When an O vacancy (charge 0; 2.2 Å into the amorphous SiO2 from the SiO2/HfO2 interface nearest the channel's upper face; nearest its centre are Si at 1.3 Å, Hf at 1.9 Å and O at 2.6 Å) in a stack of HfO2/SiO2 on Si(110) is calculated with PBEsol on HSE06 geometries (remark: atoms' shifts narrowly missed their lab check; one small model of the interface), the initial-state Si 2p binding-energy shift caused by the defect (one atom 3.9 Å from the defect's centre, the lower in value of 2 sorts there) is -0.17 eV and the initial-state Si 2p binding-energy shift caused by the defect (one atom 3.9 Å from the defect's centre, the higher in value of 2 sorts there) is 0.05 eV. When a regular Si-Si bond with added H (charge +1; 0.1 Å into the Si from the interface; nearest its centre are Si at 1.7 Å, Si at 2.0 Å and O at 2.1 Å) in a stack of SiO₂ layer on the (001) surface of silicon is calculated with PBEsol on HSE06 geometries (remark: atoms' shifts narrowly missed their lab check; one small model of the interface; the passivant doesn't stay bonded at the defect; the named bond stays whole, and another breaks), the initial-state Si 2p binding-energy shift caused by the defect (one atom 5.8 Å from the defect's centre) is 0.34 eV. We ran PBEsol on HSE06 geometries on a Si dangling bond (backed by three Si, a model of the Pb1 centre) with P in place of the Si (charge 0; 0.9 Å into the Si from the interface; nearest its centre are P at 0.0 Å, Si at 2.2 Å and Si at 2.3 Å) in a stack of Si₄O₅N₂ layer on the (001) surface of silicon (remark: atoms' shifts narrowly missed their lab check; one small model of the interface) and found that its initial-state Si 2p binding-energy shift caused by the defect (one atom 3.8 Å from the defect's centre, the higher in value of 2 sorts there) is 0.08 eV, its initial-state O 1s binding-energy shift caused by the defect (one atom 3.9 Å from the defect's centre) is -0.04 eV, its initial-state Si 2p binding-energy shift caused by the defect (one atom 3.9 Å from the defect's centre) is 0.04 eV and its initial-state Si 2p binding-energy shift caused by the defect (one atom 4.0 Å from the defect's centre) is 0.07 eV. When a Si dangling bond (backed by three N) with Sb in place of the Si (charge 0; 6.6 Å into the amorphous Si3N4 from the interface; nearest its centre are Sb at 0.0 Å, N at 2.1 Å and N at 2.1 Å) in a stack of SiO₂ on the Si₃N₄ substrate is calculated with PBEsol on HSE06 geometries (remark: atoms' shifts narrowly missed their lab check; one small model of the interface), the initial-state Si 2p binding-energy shift caused by the defect (one atom 3.5 Å from the defect's centre, the higher in value of 2 sorts there) is 0.11 eV, the initial-state N 1s binding-energy shift caused by the defect (one atom 3.6 Å from the defect's centre, the lower in value of 2 sorts there) is -0.05 eV and the initial-state N 1s binding-energy shift caused by the defect (one atom 3.6 Å from the defect's centre, the higher in value of 2 sorts there) is 0.14 eV.